formula & symmetry & theory & result \\
\hline
tetragonal NbVMo & No. 107 & r²SCAN & mean atomic volume 15.6 Å3/atom \\
LaAuSbS & R-3m & r2SCAN+rVV10 & ρ 7.63 g cm⁻³ \\
V$_{2}$YbK$_{2}$RbO$_{8}$ & P-3m1 & r²SCAN & electron effective mass m* 48.00 mₑ \\
Ti4GaSiC2 & P-6m2 & r²SCAN & average Ti Bader charge 1.53 e; average Ga Bader charge -0.96 e; average Si Bader charge -1.07 e; average C Bader charge -2.03 e \\